First-principles data

crystal; system; method; remark; result
the third transition state in the aqueous cleavage of the Si-N bond of Si(NH2)F2-NHSiH3 (a cluster model of silicon nitride) by two HF; "3 further explicit waters, etchant at 1 mol/L, its parts already together, associative path; at this point: 2 H transfers"; B3LYP-D4/C-PCM; -; "r(Si–N_leaving) 1.826 Å; abs(ν_imag) 510 1/cm"
third activated complex formed as the OH⁻ ion breaks the Si–N bond of Si(NH₂)₃-NH₂ (a cluster mimicking silicon nitride) in aqueous solution; "4 further explicit waters, etchant at 1 mol/L, associative path; at this point: Si-N breaks"; B3LYP-D4/C-PCM; -; "r(Si–N_leaving) 2.400 Å; abs(ν_imag) 127 1/cm"
the second transition state in the aqueous cleavage of the Si-N bond of Si(NH2)3-N(SiH3)2 (a cluster model of silicon nitride) by H2O2 (keeping its O-O bond); "3 further explicit waters, etchant at 1 mol/L, associative path; at this point: H transfer"; B3LYP-D4/C-PCM; -; "r(Si–N_leaving) 1.770 Å; abs(ν_imag) 720 1/cm"
the third transition state in the aqueous cleavage of the Si-N bond of Si(NH2)F2-N(SiH3)2 (a cluster model of silicon nitride) by HO2⁻ (keeping its O-O bond); "3 further explicit waters, etchant at 1 mol/L, associative path; at this point: Si-O forms"; B3LYP-D4/C-PCM; the vibrations don't confirm a saddle; "r(Si–N_leaving) 1.773 Å; abs(ν_imag) 24 1/cm; length of the forming Si–O bond 2.917 Å; angle between the incoming and leaving groups at the reaction center 85 °"
third intermediate in the aqueous cleavage of the Si-N bond of Si(NHSiH3)F2-NHSiH3 (a cluster model of silicon nitride) by F⁻ with NH4⁺; "3 further explicit waters, etchant at 1 mol/L, its parts already together, associative path; at this point: adduct"; B3LYP-D4/C-PCM; -; "r(Si–N_leaving) 2.008 Å; internuclear separation R(Si–O) of the new bond 1.893 Å; angle θ between the newly formed bond and the bond to the leaving group (LG) 85 °"
first TS of Si-N bond scission by H₃PO₄ in aqueous solution (SiF₃-N(SiH₃)₂ cluster model of silicon nitride); "4 further explicit waters, etchant at 1 mol/L, associative path; at this point: Si-O forms"; B3LYP-D4/C-PCM; -; "r(Si–N_leaving) 1.687 Å; abs(ν_imag) 82 1/cm; length of the forming Si–O bond 2.434 Å; angle between the incoming and leaving groups at the reaction center 82 °"